Calculated properties

HfTa2Nb3N6 (space group P-6m2), neutral N interstitial, 48-atom cell, from the pure elements; PBEsol; ΔEf 4.15 eV
TaNbN2 (space group P-62m), neutral Ta vacancy (site 1 of 2), 36-atom cell; PBEsol; electronic DOS in a window of about ±0.4 eV centered on the Fermi energy 0.222 states/eV per atom
ScCu4Al (space group F-43m); GAM; electronic DOS in a window of about ±0.4 eV centered on the Fermi energy 0.308 states/eV per atom
IrIn2O6 (space group Pnnm), (001)-oriented surface, 13.1 Å thick film; r²SCAN+D3(BJ); surface energy 1.69 J/m2
Ag2S3 (space group Fdd2), (010)-oriented surface, 12.3 Å thick film; PBEsol; conduction band minimum below the vacuum level 4.02 eV
CoNi2Te2 (space group Ibam), (010)-oriented surface, 10.4 Å thick film; MACE-MPA-0 (machine-learned potential); surface energy 0.15 J/m2
LaFBrI (space group R3m), tellurium at the iodine position, 1 in every 7 substituted; rVV10; total spin magnetic moment of the cell 1 Bohr magnetons; highest spin magnetic moment among all atomic sites 0.577 Bohr magnetons
Ta5Mo (space group P-3m1), (10-10)-oriented surface, 8.0 Å thick film; HSE06; theoretical bandgap energy 0.00 eV
MnPt7Ge2 (space group I4/mmm), (100)-oriented surface, 7.9 Å thick film; r2SCAN; average nearest-neighbor distance 2.530 Å; slab thickness d between the centres of the outermost atoms 6.307 Å; shortest interatomic distance d_min 2.439 Å
YB (space group R-3m), Cl substituting for B, 1 in 14; PBEsol (remark: doubtful: this method may have relaxed the cell to another structure than the given one); electronic DOS in a window of about ±0.4 eV centered on the Fermi energy 0.650 states/eV per atom
Ti6Pt7Al16 (space group Fm-3m), Hf substituting for Ti, 1 in 6; r²SCAN+SOC (remark: doubtful: it includes the strain energy of another functional's geometry); substitution energy E_sub -0.30 eV
BeHgS2 (space group I-42d), (110)-oriented surface, 5.8 Å thick film; HSE06; theoretical smallest direct gap 3.299 eV